According to vdW-DF, BaCaMnO4 (I4mm) (+1.5% uniaxial strain along [001]) has a magnetic moment of 0.00 Bohr magnetons per atom.

According to r2SCAN, Al<sub>3</sub>CeIn<sub>5</sub>Pd<sub>2</sub> (Cm, monoclinic) (under biaxial strain of +3% in the (100) plane, other dimensions fixed) has a magnetic moment of 0.10 Bohr magnetons per atom.

According to r2SCAN, CoCu7 (Fm-3m) (remark: not the ground state) has a magnetic moment of 0.22 Bohr magnetons per atom.

At the LDA level, Ir4Mn (C2/m) (at 8 GPa) shows a magnetic moment of 0.00 Bohr magnetons per atom.